First-principles data

Formula, Space group, Theory, Remark, Result
Pt2Rh3Ca8, Cmmm, r2SCAN, -, plasma frequency 2.48 eV; rms Fermi velocity 3.17 ×10⁵ m/s; resistivity times mean free path 28.3 ×10⁻¹⁶ Ω m²; lowest plasma frequency 2.28 eV; highest plasma frequency 2.64 eV; resistivity times mean free path along best axis 26.4 ×10⁻¹⁶ Ω m²
Au6CuPd12, R-3, r2SCAN, -, "electrons per atom (filled shells, Pd 4d) 9.4; band centre from the Fermi level (filled shells, Pd 4d) -2.22 eV; electrons per atom (filled shells, Cu 3d) 9.8; band centre from the Fermi level (filled shells, Cu 3d) -1.75 eV; electrons per atom (filled shells, Au 5d) 9.7; band centre from the Fermi level (filled shells, Au 5d) -4.00 eV"
La10Ge3P3, P-62m, r2SCAN, -, absorption of a small sphere in water (400 to 700 nm) 16 μm²/μm³; absorption of a small sphere in water (700 to 1350 nm) 5.9 μm²/μm³
PtNiCrV, Pmmm, r2SCAN, -, interband ε2 (0.5 eV) 46; interband ε2 (0.75 eV) 40; interband ε2 (1 eV) 43; interband ε2 (1.25 eV) 38; interband ε2 (1.5 eV) 31; interband ε2 (2 eV) 35
Nb2NdCs3O8, P-3m1, r2SCAN, 4f levels left out, energy above hull 12 meV/atom; density 4.77 g/cm³
Nb3Se3S, P63/m, r2SCAN, -, unscreened plasma energy of free electrons 1.83 eV; least unscreened plasma energy over polarisations 0.86 eV; lowest plasmon 20.93 eV; sunlight absorbed by an opaque piece 58 %; daylight through a 10 nm film 30 %; width of hyperbolic range 0.12 eV
KSe3, C2, r2SCAN+rVV10, -, distance to the next valence band 0.58 eV
InAu2Hf2, P42/mnm, r2SCAN, -, formation energy -0.52 eV per atom